DFT results

At the RPBE at r2SCAN's lattice level, O on C's site in C (space group Fd-3m) (charge -1, Cs but nearly C2v symmetry) shows a mean distance from O to 2 C neighbours (for the defect's O) of 1.418 Å.